Calculated properties

(101)-oriented α-cristobalite SiO2 with 4.9 × 10¹⁴ surface Si-CH3 groups/cm², surface C atom (bonded to 3 H, and to C of the adsorbate; 1.8 Å above the adsorbate-free surface's top heavy atom) beside reacted acetylacetone (enol) (turned into C6H11O2 (with CH3 from the slab, on Si)), at a coverage of 0.61/nm² | HSE06 ΔSCF on r²SCAN+rVV10 geometries (remark: its lab check passed, but had no case like this; other products may be lower) | E_B(C 1s) (adsorbate-free surface E_vac = 0, calibrated to one experimental line): 289.56 eV